According to DFT (PBEsol), C1 Hf1 N5 Nb3 Ti2 (Cm, #8) has an average distance from N to its 6 nearest neighbors of 2.192 Å and an average distance from C to its 6 nearest neighbors of 2.142 Å.

At the r2SCAN meta-GGA level, C5 N3 Nb4 Ta3 V1 (Cm, #8) shows an average distance from N to its 6 nearest neighbors of 2.234 Å and an average distance from C to its 6 nearest neighbors of 2.237 Å.

At the DFT (PBE) level, C1 N1 Nb1 Ta1 (Cm, #8) shows an average distance from N to its 6 nearest neighbors of 2.255 Å and an average distance from C to its 6 nearest neighbors of 2.252 Å.

At the DFT (PBEsol) level, In2 N4 P2 Sc3 Y1 (C2/m, #12) shows an average distance from N to its 6 nearest neighbors of 2.399 Å and an average distance from P to its 6 nearest neighbors of 2.613 Å.

According to DFT (PBEsol), C1 Hf2 N2 Zr1 (Pm, #6) has an average distance from N to its 6 nearest neighbors of 2.279 Å and an average distance from C to its 6 nearest neighbors of 2.271 Å.